## the aqueous conversion of [Co(C2H7NO)2(H2O)2]³⁺ (octahedral, singlet, ligand bound by 2 alcohol OH and 2 amine N, protonated at coordinated alcohol O ×2) to [Co(C2H7NO)2(H2O)3]³⁺ (octahedral, quintet, ligand bound by 1 alcohol O, 1 alcohol OH and 1 amine N, protonated at amine N and coordinated alcohol O), balanced by liquid water; ligand, in any protonation state: ethanolamine
PBE0-D3(BJ)/SMD//B3LYP-D4 with no outer waters results
remark: not checked against measurements
standard Gibbs energy change at 25 °C: 16.7 kJ/mol

## aqueous conversion of [Co(C2H6NO)(H2O)4]²⁺ (octahedral, singlet, ligand bound by 1 alcohol O and 1 amine N) to [Co(C2H7NO)(OH)(H2O)3]²⁺ (octahedral, quintet, ligand bound by 1 alcohol OH and 1 amine N, protonated at coordinated alcohol O), balanced by liquid water; ligand, in any protonation state: ethanolamine
PBE0-D3(BJ)/SMD//B3LYP-D4 with no outer waters results
remark: not checked against measurements
standard Gibbs energy change at 25 °C: 2.9 kJ/mol

## aqueous conversion of [Sc(C3H2O4)(OH)(H2O)4] (pentagonal bipyramidal, singlet, ligand bound by 2 carboxyl O) to [Sc(C3H2O4)(OH)(H2O)3] (octahedral, singlet, ligand bound by 2 carboxyl O), balanced by liquid water; ligand, in any protonation state: malonate
LC-ωPBE-D3(BJ)/SMD//B3LYP-D4 with no outer waters results
remark: not checked against measurements
standard Gibbs energy change at 25 °C: -17.8 kJ/mol

## aqueous conversion of [Cu(C2H2N3)(C2H3N3)(H2O)3]⁺ (square pyramidal, doublet, ligand bound by 2 ring N, protonated at ring N) to [Cu(C2H3N3)2(OH)(H2O)]⁺ (square planar, doublet, ligand bound by 2 ring N, protonated at ring N ×2), balanced by liquid water; ligand, in any protonation state: 1,2,4-triazole
r2SCAN-D4/SMD//B3LYP-D4 with no outer waters results
remark: not checked against measurements
standard Gibbs energy change at 25 °C: 19.0 kJ/mol